DFT results

hexagonal VCoSi (P6₃mc, #186), zirconium atom occupying a vanadium lattice site, 1 in 12 / GAM (remark: doubtful: it includes the strain energy of another functional's geometry) / ΔE_sub: 0.5 eV
tetragonal Mg₁₂PtIn₃ (P4/mmm, #123), mercury atom occupying an indium lattice site (site 2 of 2), 1 in 6 / AM05 (remark: doubtful: it includes the strain energy of another functional's geometry) / ΔE_sub: -0.4 eV
orthorhombic TiSi (Cmmm, #65), zirconium atom occupying a titanium lattice site, 1 in 16 / PBEsol / ΔE_sub: 0.2 eV
MoPt2-type WPt₂, zirconium atom occupying a tungsten lattice site, 1 in 9 / PET-OMat-S (machine-learned potential) / ΔE_sub: -1.9 eV
cubic PdAu₇ (Fm3̄m, #225), platinum atom occupying a palladium lattice site, 1 in 4 / HSE06 / ΔE_sub: 0.5 eV
Mg2TiSiN4 (Pmn21), As substituting for N (site 1 of 3), 1 in 16 / SCAN (remark: doubtful: it includes the strain energy of another functional's geometry) / ΔE_sub: 4.4 eV
trigonal Hf₃NbAl₂C₂ (P3m1, #156), zinc atom occupying an aluminum lattice site (next to 6 Al, 3 Hf and 3 Nb), 1 in 8 / PBEsol / ΔE_sub: 0.8 eV
monoclinic YPdGe₂ (P2₁/m, #11), hafnium atom occupying an yttrium lattice site, 1 in 8 / r2SCAN / ΔE_sub: 1.8 eV
monoclinic Zr₂Ti₃Ni₂ (C2/m, #12), gold atom occupying a nickel lattice site, 1 in 8 / PET-OMat-S (machine-learned potential) / ΔE_sub: 0.1 eV
hexagonal Zr₄InN₃ (P6₃/mmc, #194), phosphorus atom occupying a nitrogen lattice site (site 2 of 2), 1 in 18 / r2SCAN / ΔE_sub: 2.4 eV
Ir2Ni3Cu3Al8 (P4mm), Zn substituting for Cu (next to 8 Al, 1 Cu and 5 Ir), 1 in 6 / PBEsol / ΔE_sub: 0.6 eV
orthorhombic CdZn₂S₂Te (Imm2, #44), bromine atom occupying a tellurium lattice site, 1 in 5 / PBEsol (remark: doubtful: it relaxed to a cell whose proportions differ from the given one's by over 8%) / ΔE_sub: 0.0 eV